Computed values

orthorhombic Bi2Sr2O5 (Pnma) was studied in hybrid DFT (HSE06), where its calculated bandgap energy equals 3.22 eV.

monoclinic AlAu8Pd2 (C2/m) was studied in DFT (PBEsol), where its calculated bandgap energy equals 0.00 eV.

tetragonal SnAl2Te (I-42d) was studied in DD-PBE0, where its calculated bandgap energy equals 1.42 eV.

a monoclinic MoWTa3(010) slab (C2/m) (slab thickness = 9.1 Å) was studied in DFT (PBEsol), where its calculated bandgap energy equals 0.00 eV.

a cubic SnPdS(001) slab (P213) (slab thickness = 12.2 Å) was studied in DFT (r2SCAN), where its calculated bandgap energy equals 0.29 eV.

Within DFT (r2SCAN), a (010) film of Ca2VO4 (about 14 Å thick (on the ordered crystal's own axes), with Pb for the outermost Ca) (remark: doubtful: so small a gap may close between the k-points) is found to have a calculated bandgap energy of 0.09 eV.

Within hybrid DFT (HSE06), the (100) surface of NbW4Mo2 (Fmm2) (7.9 Å film) is found to have a calculated bandgap energy of 0.00 eV.

Experiment gives PtGe2 (Pnnm) a band gap of 0 eV (metallic, no gap). orthorhombic PtGe2 (Pnnm) was studied in hybrid DFT (HSE06), where its calculated bandgap energy equals 0.00 eV.

hexagonal CaSr5Se6 (P-62m) was studied in DFT-LDA, where its calculated bandgap energy equals 1.91 eV.

a rhombohedral Ga2InAu4(10-11) slab (R-3m) (slab thickness = 7.3 Å) was studied in DFT (r2SCAN), where its calculated bandgap energy equals 0.00 eV.

A freestanding sheet of monoclinic MgSb2F8 (C2/m) (1 layer thick) was studied in HSE06+D3, where its calculated bandgap energy equals 6.56 eV.

Within HSE12s, tetragonal Zn3Fe (I4/mmm) is found to have a calculated bandgap energy of 0.00 eV.

Within DFT-LDA, monoclinic GaAlS3 (Cc) is found to have a calculated bandgap energy of 2.67 eV.

Within GW (G0W0@PBEsol), hexagonal CdBaOS (P63mc) is found to have a calculated bandgap energy of 2.89 eV.

The (101) surface of Hf4FePt (P4/mcc) (6.3 Å film) was studied in hybrid DFT (HSE06), where its calculated bandgap energy equals 0.00 eV.

Within LDA+U, UNI (P4/nmm) (remark: doubtful) is found to have a calculated bandgap energy of 0.00 eV.